Computed values

Fe2STe, isolated sheet, uniaxial strain ε_yy = +1.2%, y in-plane and ⊥ shortest lattice vector by PBEsol (remark: doubtful) → strain energy per atom 0.079 meV per atom, 2D uniaxial stress σ (positive in tension) -0.149 N/m
rock-salt InN [Fm-3m], +1.5% shear strain between [110] and [001] by WC (remark: doubtful: it includes the strain energy of another functional's geometry) → strain energy per atom 1.071 meV per atom
AsLi2PS6 [Cm, No. 8], (100) in-plane biaxial strain of +2% by PBE → strain energy per atom 1.174 meV per atom, direction-averaged in-plane stress σ_ip (positive for tension) 0.400 GPa
Sc2Ge2O7 [Fd-3m], +1.6% biaxial strain in the (111) plane by rigid-ion Morse (force field) → strain energy per atom 4.329 meV per atom, direction-averaged in-plane stress σ_ip (positive for tension) 4.093 GPa